Calculated properties

| crystal | space group | case | functional | remark | result |
|---|---|---|---|---|---|
| NbPt4Pd2 | - | (110) film, about 11 Å thick (on the ordered crystal's own axes), with Zn for the outermost Pd | DFT-LDA | - | DOS within ~0.2 eV of E_F 0.632 states/eV per atom |
| NiRuScSi2 | I-4m2 | (100)-oriented surface, slab thickness = 9.6 Å | HSE12s | - | DOS within ~0.2 eV of E_F 0.301 states/eV per atom |
| SnGe3 | R-3 | - | MS-B86bl | - | DOS within ~0.2 eV of E_F 0.218 states/eV per atom |
| BaCu2Si | Pmmn | (100) surface, 4.2 Å film | r2SCAN meta-GGA | - | DOS within ~0.2 eV of E_F 0.647 states/eV per atom |
| LaSn | Cmcm | (001)-oriented surface, slab thickness = 11.0 Å | r2SCAN meta-GGA | - | DOS within ~0.2 eV of E_F 0.798 states/eV per atom |
| Mg5HfAu6 | C2/m | (100) surface, 13.9 Å film | HSE06 hybrid DFT | - | DOS within ~0.2 eV of E_F 0.310 states/eV per atom |
| Co3FeGa2 | P4/mmm | (101)-oriented surface, slab thickness = 5.4 Å | PBEsol+SOC | - | DOS within ~0.2 eV of E_F 0.849 states/eV per atom; largest local spin magnetic moment μ_spin 2.727 μ_B; maximum on-site orbital magnetic moment (absolute value) 0.115 μ_B |
| InLaPdPt | P-6m2 | (11-20)-oriented surface, slab thickness = 6.9 Å | DFT (PBEsol) | - | DOS within ~0.2 eV of E_F 0.592 states/eV per atom |
| Ru2CoCuAl2 | P4/mmm | (110) surface, 6.1 Å film | HSE06 hybrid DFT | doubtful | DOS within ~0.2 eV of E_F 0.269 states/eV per atom |
| Ag3Au2Y3 | P-62m | (10-10)-oriented surface, slab thickness = 12.8 Å | r2SCAN meta-GGA | - | DOS within ~0.2 eV of E_F 0.752 states/eV per atom |
| Al2NiTa | P4/mmm | (110)-oriented surface, slab thickness = 6.0 Å | DFT-LDA | - | DOS within ~0.2 eV of E_F 0.660 states/eV per atom |
| SnZr3 | - | (001) thin film, t ≈ 10 Å, outermost Sn atoms replaced with Ge | MGGAC | - | DOS within ~0.2 eV of E_F 1.031 states/eV per atom |